PET-OMat-S (machine-learned potential) gives NpMn2 (space group No. 227) an average volume per atom of 14.4 Å³/atom. MACE-MPA-0 (machine-learned potential) gives HfZrSnO6 (space group I4mm) a bulk elastic modulus of 236 GPa. rev-vdW-DF2 predicts that Ge2Sb2Se5 (space group No. 156) has a density of states N(E) averaged over approximately E_F ± 0.4 eV of 0.328 states/eV per atom and an E − E(P-3m1 order, 29% unlike pairs) of 44.39 meV per atom. PET-MAD-S 1.6 (machine-learned potential) gives Na2AlF5 (space group No. 71) (remark: without LO-TO splitting) an ω_max(Γ) of 655 cm-1.